First-principles data

Q: What does r2SCAN give for the Ta-Ru-Ir-Pt compound TaRuIrPt (Pmmm, #47)?
A: The elastic constant (C44) is 228 GPa, the elastic constant (C55) is 242 GPa and the elastic constant (C66) is 253 GPa.

Task: estimate the r²SCAN+rVV10 result for Rb2CaMgSb2 (rubidium calcium magnesium antimonide) (P-4m2, #115).
Answer: elastic constant (C11) 46.6 GPa, elastic constant (C12) 10.1 GPa, elastic constant (C13) 14.2 GPa, elastic constant (C33) 35.5 GPa, elastic constant (C44) 7.6 GPa and elastic constant (C66) 20.5 GPa

Task: estimate the r2SCAN result for the Mn-Pd-Al compound Mn2PdAl3 (P4/mmm, #123).
Answer: elastic constant (C11) 183 GPa, elastic constant (C12) 39.8 GPa, elastic constant (C13) 88.2 GPa, elastic constant (C33) 139 GPa, elastic constant (C44) 111 GPa and elastic constant (C66) 83.2 GPa

Q: What does r²SCAN+U give for piemontite (Ca2MnAl2Si3O13H)?
A: The elastic constant (C44) is 32.8 GPa, the elastic constant (C55) is 57.8 GPa, the elastic constant (C66) is 70.8 GPa, the elastic constant (C15) is 0.9 GPa, the elastic constant (C25) is 7.9 GPa and the elastic constant (C35) is -0.2 GPa.